With r2SCAN+SOC, we obtain for Si substituting for Al (6-fold site) in Cu2Al3 in P-3m1 (1 in 18) a D(E) averaged from about 0.4 eV below to about 0.4 eV above EF of 0.242 states/eV per atom.
Calculations on Pt₃B₂ in R3̄c with DFT (PBEsol) yield a D(E) averaged from about 0.4 eV below to about 0.4 eV above EF of 0.143 states/eV per atom, a Hill-averaged shear modulus GH of 90.22 GPa, a Hill-averaged Young's modulus of 243.2 GPa, an elastic stiffness constant C11 of 401.4 GPa, an elastic stiffness constant C12 of 235.8 GPa and an elastic stiffness constant C13 of 226.9 GPa.
Calculations on a neutral Au-on-Al antisite (5-fold site) in La2Pd4AuAl3 in P-4m2 (40-atom cell) with MS-B86bl yield a D(E) averaged from about 0.4 eV below to about 0.4 eV above EF of 0.584 states/eV per atom.
Calculations on CuLaCa₂Ba in P4/mmm with HISS yield a D(E) averaged from about 0.4 eV below to about 0.4 eV above EF of 0.857 states/eV per atom.
Calculations on As_Si in Fe₆CSi₂ in P6̄2m (1 of 6 replaced) with DFT (r2SCAN) yield a D(E) averaged from about 0.4 eV below to about 0.4 eV above EF of 0.492 states/eV per atom, a spin polarization around the Fermi energy of -55.32 %, a net spin magnetisation per cell of 37.95 Bohr magnetons and a maximum site-projected spin moment of 2.431 Bohr magnetons.
Calculations on β-MoGe₂ in I4/mmm with DFT (r2SCAN) yield a D(E) averaged from about 0.4 eV below to about 0.4 eV above EF of 0.200 states/eV per atom.
With GFN1-xTB (tight binding), we obtain for a neutral W vacancy (site 2 of 4) in TaW4S9Te in R3m (45-atom cell) a D(E) averaged from about 0.4 eV below to about 0.4 eV above EF of 0.356 states/eV per atom.
With DFT (PBEsol), we obtain for Ca substituting for La (8-fold site) in SrMg4La5 in P4/mmm (1 in 20) a D(E) averaged from about 0.4 eV below to about 0.4 eV above EF of 1.157 states/eV per atom.
With hybrid DFT (HSE06), we obtain for W_V (9-fold site) in V₄MgO₁₀ in Amm2 (1 of 12 replaced) a D(E) averaged from about 0.4 eV below to about 0.4 eV above EF of 0.000 states/eV per atom, a net spin magnetisation per cell of 7 Bohr magnetons and a maximum site-projected spin moment of 0.775 Bohr magnetons.
Calculations on Sn_Pd in In₃Pd₂ in P3̄m1 (x_Sn = 25%) with DFT (r2SCAN) yield a D(E) averaged from about 0.4 eV below to about 0.4 eV above EF of 0.410 states/eV per atom.
With HSE12s, we obtain for a neutral Mo vacancy (next to 5 Se and 1 Te) in TaMo3Se7Te in Cm (24-atom cell) a D(E) averaged from about 0.4 eV below to about 0.4 eV above EF of 0.286 states/eV per atom.
Calculations on Al₂PtBa in Cmcm with hybrid DFT (HSE06) yield a D(E) averaged from about 0.4 eV below to about 0.4 eV above EF of 0.448 states/eV per atom.
Calculations on Mn_Nb in AlV₃Nb₂ in P6₃/mmc (1 of 12 replaced) with r2SCAN+rVV10 yield a D(E) averaged from about 0.4 eV below to about 0.4 eV above EF of 1.010 states/eV per atom, a spin polarization around the Fermi energy of -1.32 %, a net spin magnetisation per cell of 1.317 Bohr magnetons and a maximum site-projected spin moment of 3.607 Bohr magnetons.
Calculations on neutral V_N (site 1 of 3) in Hf₆CN₅ in P2/m (24 atoms per supercell) with r2SCAN+rVV10 yield a D(E) averaged from about 0.4 eV below to about 0.4 eV above EF of 0.285 states/eV per atom.
Calculations on neutral Si_Ge in Ni₅GeSi in P4/mmm (28 atoms per supercell) with DFT-LDA yield a D(E) averaged from about 0.4 eV below to about 0.4 eV above EF of 0.463 states/eV per atom.
With DFT (r2SCAN), we obtain for neutral V_C (site 3 of 4) in Ta₅Zr₃C₈ in C2/m (48 atoms per supercell) a D(E) averaged from about 0.4 eV below to about 0.4 eV above EF of 0.239 states/eV per atom.
Calculations on HfZr2Se3Te3 in Cm with rev-vdW-DF2 yield a D(E) averaged from about 0.4 eV below to about 0.4 eV above EF of 0.264 states/eV per atom.
With DFT (r2SCAN), we obtain for neutral Te_Pd (12-fold site) in a sheet of SnPd₅Te₂ (32 atoms per supercell) a D(E) averaged from about 0.4 eV below to about 0.4 eV above EF of 0.541 states/eV per atom.
With r2SCAN+SOC, we obtain for Ga_Al (site 1 of 4) in ordered Sr₀.₇₅Ca₀.₂₅Al₂ in P3m1 (1 of 24 replaced) a D(E) averaged from about 0.4 eV below to about 0.4 eV above EF of 0.452 states/eV per atom.
With DFT (r2SCAN), we obtain for Sn substituting for Sb in Au3Sb2 in Ibam (1 in 12) a D(E) averaged from about 0.4 eV below to about 0.4 eV above EF of 0.387 states/eV per atom.
Calculations on Tl substituting for Al (site 2 of 2) in Sc12InAl3 in P4/mmm (1 in 6) with r2SCAN+SOC yield a D(E) averaged from about 0.4 eV below to about 0.4 eV above EF of 1.333 states/eV per atom.
Calculations on neutral V_Al (site 8 of 9) in Al₉NiPt₅ in P3m1 (45 atoms per supercell) with r2SCAN+rVV10 yield a D(E) averaged from about 0.4 eV below to about 0.4 eV above EF of 0.244 states/eV per atom.
With hybrid DFT (HSE06), we obtain for Pb_Ag in InAg₂Au in I4/mmm (1 of 18 replaced) a D(E) averaged from about 0.4 eV below to about 0.4 eV above EF of 0.241 states/eV per atom.
Calculations on S_Se (6-fold site) in Bi₃Se₄ in R3̄m (1 of 16 replaced) with HSE06+D3(BJ) yield a D(E) averaged from about 0.4 eV below to about 0.4 eV above EF of 0.303 states/eV per atom.